First-principles data

When bis(hexafluoroacetylacetonato)palladium adsorbed on α-cristobalite SiO2(101) with 4.9 single silanols per nm² (coverage 0.61 per nm², intact) is calculated with rev-vdW-DF2//r2SCAN+rVV10 (remark: the same calculation in r2SCAN+rVV10 missed its lab check), the adsorption energy (negative if bound) is -0.96 eV.
When SiF2 bound to hydroxylated monoclinic HfO2(-111), areal OH densities: terminal 2.3/nm², bridging 2.3/nm² (coverage 0.76 per nm², intact) is calculated with RPBE-D3//r2SCAN+rVV10 (remark: not checked against measurements), the adsorption energy (negative if bound) is -1.54 eV.
When C2H6 adsorbed on Si(100)-(2×1), with one H on each dimer atom (coverage 0.85 per nm², intact) is calculated with rev-vdW-DF2//r2SCAN+rVV10 (remark: not checked against measurements), the adsorption energy (negative if bound) is -0.18 eV.
When Ga2Cl6 bound to hydroxylated α-Al2O3(0001), areal density of bridging OH 15.3/nm² (coverage 0.73 per nm², intact) is calculated with r2SCAN+rVV10 (remark: not checked against measurements; partly dissociated, with a bond stretched by over 18%; at best metastable, as a reacted form is lower in r2SCAN+rVV10), the adsorption energy (negative if bound) is -2.59 eV.
When CH3CH2NHCH3 adsorbed on the Ru (0001) facet is calculated with RPBE//rev-vdW-DF2 (remark: the same calculation in rev-vdW-DF2 missed its lab check), the adsorption energy (negative if bound) is -0.25 eV and the formation energy (against CH4(g), NH3(g) and H2(g)) is 2.65 eV.
We ran rev-vdW-DF2//r2SCAN+rVV10 on BuSH adsorbed on β-Si3N4(0001) with 6.0 F and 6.0 NH per nm² (coverage 0.67 per nm², intact) (remark: not checked against measurements) and found that its adsorption energy (negative if bound) is -0.48 eV.